Simulation summary

crystal	system	theory	remark	energy required for desorption of the etch product [eV]
β-ZrF4 (100) surface	reaction Zr(CH3COO)* + 3 F* → Zr vacancy + ZrF3(CH3COO)(g) at a top Zr atom (originally bonded to 6 F), 1.54 nm² cell	rev-vdW-DF2//r2SCAN+rVV10	not checked against measurements	3.25
β-PbF2(111)	reaction PbCl* + F* → Pb vacancy + PbFCl(g) at a top Pb atom (originally bonded to 7 F), 1.35 nm² cell	rev-vdW-DF2//r2SCAN+rVV10	not checked against measurements; may include a rearrangement of the surface; the vacancy's form may be peculiar to r2SCAN+rVV10	2.85
Cl-terminated (-111) surface of monoclinic HfO2 with 9.2 Cl atoms per nm²	reaction Hf(acnac)3* + Cl* → Hf vacancy + HfCl(acnac)3(g) (acnac = 4-iminopent-2-en-2-olate) at a top Hf atom (originally bonded to 4 O and 3 Cl), 1.31 nm² cell	r2SCAN+rVV10	not checked against measurements; includes the strain of a crowded layer; may include a rearrangement of the surface	2.30
surface site with coordination number 5 on α-AlF3(01-12)	reaction Al(OH)3* → Al vacancy + Al(OH)3(g) at a top Al atom (originally bonded to 5 F), 1.92 nm² cell	RPBE//r2SCAN+rVV10	not checked against measurements	3.63
GaF3(01-12) with one added GaF3 unit	reaction Ga(OCH3)3* → Ga(OCH3)3(g) at the added Ga atom (originally bonded to 6 F), 2.01 nm² cell	rev-vdW-DF2//r2SCAN+rVV10	not checked against measurements	3.68
CuBr surface with (110) orientation	reaction Cu(CO)2* + Br* → Cu vacancy + CuBr(CO)2(g) at a top Cu atom (originally bonded to 3 Br), 1.78 nm² cell	rev-vdW-DF2//r2SCAN+rVV10	not checked against measurements; a state may be metastable; the whole slab distorted, so it may not be the real surface	1.62
HfF4 surface with (-111) orientation	reaction Hf(CH3)4* → Hf vacancy + Hf(CH3)4(g) at a top Hf atom (originally bonded to 6 F), 1.78 nm² cell	HSE06-D3(BJ)//r2SCAN+rVV10	not checked against measurements	1.52
adsorbate-free β-Ga2O3(010)	reaction GaCl3(CH3CN)* + 3 H* (on O) → Ga vacancy holding 3 H + GaCl3(CH3CN)(g) at a top Ga atom (originally bonded to 3 O), 1.37 nm² cell	RPBE//r2SCAN+rVV10	not checked against measurements; a state may be metastable; the surface is metastable, as it has a lower form	1.06
NiCl2(10-14) with one added NiCl2 unit	reaction Ni(OCH3)2* → Ni(OCH3)2(g) at the added Ni atom (originally bonded to 4 Cl), 1.44 nm² cell	r2SCAN+rVV10	not checked against measurements	2.38
unpassivated NiO(100) surface	reaction NiCl2(NH3)* + 2 H* (on O) → Ni vacancy holding 2 H + NiCl2(NH3)(g) at a top Ni atom (originally bonded to 5 O), 1.38 nm² cell	RPBE//r2SCAN+rVV10	not checked against measurements	0.89
NiF2(110)	reaction Ni(C2H5)* + F* → Ni vacancy + NiF(C2H5)(g) at a top Ni atom (originally bonded to 5 F), 1.20 nm² cell	HSE06-D3(BJ)//r2SCAN+rVV10	not checked against measurements; another spin state is close in energy	4.13
CaF2 surface with (111) orientation	reaction Ca(py)* + 2 F* → Ca vacancy + CaF2(py)(g) (py = pyridine) at a top Ca atom (originally bonded to 7 F), 1.52 nm² cell	ωB97M-V//r2SCAN+rVV10	not checked against measurements	6.22
MnCl2 surface with (10-14) orientation	reaction Mn(THF)2* + 2 Cl* → Mn vacancy + MnCl2(THF)2(g) at a top Mn atom (originally bonded to 5 Cl), 1.58 nm² cell	RPBE//r2SCAN+rVV10	not checked against measurements; a state may be metastable	-0.05
LaCl3(10-10)	reaction La(OH)2* + Cl* → La vacancy + LaCl(OH)2(g) at a top La atom (originally bonded to 8 Cl), 1.96 nm² cell	RPBE//r2SCAN+rVV10	not checked against measurements	2.98
SnF4 surface with (001) orientation	reaction Sn(SCH3)2* + 2 F* → Sn vacancy + SnF2(SCH3)2(g) at a top Sn atom (originally bonded to 6 F), 1.65 nm² cell	RPBE//r2SCAN+rVV10	not checked against measurements; a state may be metastable	0.55
bare bixbyite-type Y2O3(111)	reaction YCl3(NH3)* + 3 H* (on O) → Y vacancy holding 3 H + YCl3(NH3)(g) at a top Y atom (originally bonded to 5 O), 1.94 nm² cell	rev-vdW-DF2//r2SCAN+rVV10	not checked against measurements; a state may be metastable	5.96
fluorinated α-Al2O3(0001) with 15.3 F/nm²	reaction Al(SCH3)2* + F* → Al vacancy + AlF(SCH3)2(g) at a top Al atom (originally bonded to 3 O and 3 F), 1.37 nm² cell	HSE06-D3(BJ)//r2SCAN+rVV10	not checked against measurements; a state may be metastable	2.88
LaF3(0001)	reaction La(OH)3* → La vacancy + La(OH)3(g) at a top La atom (originally bonded to 9 F), 1.33 nm² cell	HSE06-D3(BJ)//r2SCAN+rVV10	not checked against measurements	6.14
fluorinated (-111) surface of monoclinic HfO2 with 18.3 F atoms per nm²	reaction Hf(CH3CN)* + 4 F* → Hf vacancy + HfF4(CH3CN)(g) at a top Hf atom (originally bonded to 6 F; already out on the surface, 6.3 Å from its lattice site), in a rebuilt form of the surface, 1.31 nm² cell	ωB97M-V//r2SCAN+rVV10	not checked against measurements; the surface has many rebuilt forms, and lower ones may exist; the surface is metastable, as it has a lower form	3.08
CuCl2(001)	reaction Cu(CH3COO)* + Cl* → Cu vacancy + CuCl(CH3COO)(g) at a top Cu atom (originally bonded to 4 Cl), 1.67 nm² cell	HSE06-D3(BJ)//r2SCAN+rVV10	not checked against measurements; a lower magnetic state may exist; its electronic state is in doubt	3.04
CoCl2(10-14)	reaction Co(N2H4)2* + 2 Cl* → Co vacancy + CoCl2(N2H4)2(g) at a top Co atom (originally bonded to 5 Cl), 1.49 nm² cell	rev-vdW-DF2//r2SCAN+rVV10	not checked against measurements; another spin state is close in energy; its electronic state is in doubt	2.49
MgCl2 surface with (10-14) orientation	reaction Mg(CNCH3)* + 2 Cl* → Mg vacancy + MgCl2(CNCH3)(g) at a top Mg atom (originally bonded to 5 Cl), 1.56 nm² cell	r2SCAN+rVV10	not checked against measurements	3.16
unpassivated CaO(100) surface	reaction CaCl2(NH3)2* + 2 H* (on O) → Ca vacancy holding 2 H + CaCl2(NH3)2(g) at a top Ca atom (originally bonded to 5 O), 1.37 nm² cell	rev-vdW-DF2//r2SCAN+rVV10	not checked against measurements; a state may be metastable	2.79
ZnF2 surface with (110) orientation	reaction Zn(CH3CN)* + 2 F* → Zn vacancy + ZnF2(CH3CN)(g) at a top Zn atom (originally bonded to 5 F), 1.65 nm² cell	ωB97M-V//r2SCAN+rVV10	not checked against measurements	4.46